Task: estimate the HSE06 result for a V_Se⁰ center (site 1 of 2) in ZnCd₅Se₂Te₄ (P3m1, trigonal) (48-atom cell, chemical potentials of the pure elements).
Answer: ΔEf 3.09 eV

Q: What does PBEsol give for a V_C⁰ center in AlZr₄C₂Sb (P6̄m2, hexagonal) (32-atom cell, chemical potentials of the pure elements)?
A: The ΔEf is 2.95 eV.

Task: estimate the r2SCAN result for a V_Fe⁰ center in FeMgLiO₃ (C2, monoclinic) (36-atom cell, chemical potentials of the pure elements) (remark: doubtful).
Answer: ΔEf 4.22 eV

Q: What does r2SCAN give for a neutral Cl vacancy (site 1 of 3) in Sr6CSeCl6 (P4/mmm) (28-atom cell, from the pure elements)?
A: The ΔEf is 4.84 eV.